| Formula | Space group | Case | Functional | Remark | Result |
|---|---|---|---|---|---|
| orthorhombic Ca₆AuZn₅ | Cmmm, No. 65 | (010) surface plane, 15.3-Å-thick slab | HSE06 | - | density of states within about 0.2 eV of the Fermi level 0.600 states/eV per atom |
| cubic ScRhCuAl | F4̄3m, No. 216 | - | PBEsol | - | density of states within about 0.2 eV of the Fermi level 0.553 states/eV per atom; mean Fermi velocity 5.366 10⁵ m/s; shear modulus (Hill average) 49.71 GPa; Young's modulus (Hill average) 133.8 GPa; elastic constant C11 186.0 GPa; elastic constant C12 124.4 GPa |
| tetragonal CoNiCu | P4mm, No. 99 | (110) surface plane, 3.5-Å-thick slab | HSE06 | - | density of states within about 0.2 eV of the Fermi level 0.148 states/eV per atom; spin polarisation near the Fermi level 44.30 %; largest spin moment on one atom 2.310 μB |
| SmCo2B2 | I4/mmm | - | HSE12 | - | density of states within about 0.2 eV of the Fermi level 0.198 states/eV per atom; spin polarisation near the Fermi level 3.13 %; largest spin moment on one atom 5.078 μB |
| Mg₄IrCu₂ | - | film with its surfaces parallel to the (0001) planes, film thickness ~14 Å, plane indexed on the ordered lattice, Al replacing the outermost Mg atoms | optB88-vdW | - | density of states within about 0.2 eV of the Fermi level 0.447 states/eV per atom |
| CuBiO₃ | - | film with its surfaces parallel to the (100) planes, film thickness ~10 Å, plane indexed on the ordered lattice, As replacing the outermost Bi atoms | r2SCAN | - | density of states within about 0.2 eV of the Fermi level 0.381 states/eV per atom |
| tetragonal TiAu₄ | I4/m, No. 87 | (100) surface plane, 9.7-Å-thick slab | r2SCAN | - | density of states within about 0.2 eV of the Fermi level 0.588 states/eV per atom |
| tetragonal CaHfIr | P4/nmm, No. 129 | (100) surface plane, 6.7-Å-thick slab | r2SCAN | - | density of states within about 0.2 eV of the Fermi level 1.032 states/eV per atom |
| tetragonal HfVGe | P4/nmm, No. 129 | - | MS0 | - | density of states within about 0.2 eV of the Fermi level 0.422 states/eV per atom |
| rhombohedral V₂CAs₂ | R3̄m, No. 166 | - | r²SCAN+D3(BJ) | - | density of states within about 0.2 eV of the Fermi level 0.649 states/eV per atom |
| Nb2AuC | R3m | (11-20) surface, 7.8 Å film | PBEsol | - | density of states within about 0.2 eV of the Fermi level 0.722 states/eV per atom |
| Au₆Ag₅In | - | film with its surfaces parallel to the (001) planes, thickness ≈ 12 Å, indexed as {110} in the underlying tetragonal cell, Cu substituted for the outermost Au | r2SCAN | doubtful | density of states within about 0.2 eV of the Fermi level 0.297 states/eV per atom |
| orthorhombic InAu₂Sb | Pmmn, No. 59 | (100) surface plane, 4.3-Å-thick slab | PBEsol | - | density of states within about 0.2 eV of the Fermi level 0.758 states/eV per atom |
| tetragonal Ni₂CuAl | I4/mmm, No. 139 | (100) surface plane, 3.7-Å-thick slab | LDA | - | density of states within about 0.2 eV of the Fermi level 0.598 states/eV per atom |
| orthorhombic SrMgPd | Pnma, No. 62 | (100) surface plane, 7.5-Å-thick slab | mBEEF | - | density of states within about 0.2 eV of the Fermi level 0.419 states/eV per atom |
| tetragonal LaRhGa₃ | I4mm, No. 107 | (100) surface plane, 8.6-Å-thick slab | r²SCAN+SOC | - | density of states within about 0.2 eV of the Fermi level 0.551 states/eV per atom |
| Pt4Zn3Ga | I4/mmm | - | HISS | - | density of states within about 0.2 eV of the Fermi level 0.161 states/eV per atom |
| trigonal Ni₃Ga₂Al | P3̄m1, No. 164 | - | MVS | - | density of states within about 0.2 eV of the Fermi level 0.413 states/eV per atom |
| Mg5Pt6Al | Immm | (001) surface, 12.4 Å film | PBEsol | - | density of states within about 0.2 eV of the Fermi level 0.403 states/eV per atom |
| TiVAl2 | I4/mmm | (100) surface, 7.7 Å film | r2SCAN | - | density of states within about 0.2 eV of the Fermi level 0.661 states/eV per atom |
| RhSn2 | I4/mcm | (101) surface, 6.4 Å film | HSE06 | - | density of states within about 0.2 eV of the Fermi level 0.316 states/eV per atom |
| Sc3Cu3SiGe2 | P-62m | (10-10) surface, 22.2 Å film | vdW-DF3-opt2 | - | density of states within about 0.2 eV of the Fermi level 0.266 states/eV per atom |
| monoclinic Rb₄Hg₂O | C2/m, No. 12 | (010) surface plane, 4.2-Å-thick slab | r2SCAN | - | density of states within about 0.2 eV of the Fermi level 0.637 states/eV per atom |
| Ni8SnAs2 | P-1 | (001) surface, 18.0 Å film | HSE06 | - | density of states within about 0.2 eV of the Fermi level 0.402 states/eV per atom |